Simulation summary

low-density a-InGaZnO4 (ρ = 4.75 g/cm³), Ga atom (bonded to 4 O; 3.36 Å from the defect) at an O vacancy (charge 0; the missing O was bonded to 2 In and 1 Ga; nearest metals In at 1.5 Å, Ga at 1.9 Å, Zn at 3.0 Å, In at 3.1 Å and Ga at 3.4 Å)
functional: LAK on r²SCAN geometries
remark: such values missed their lab check; a learned potential made the glass; includes a lasting rearrangement of the glass
⁷¹Ga NMR quadrupolar coupling parameter C_Q: -15.5 MHz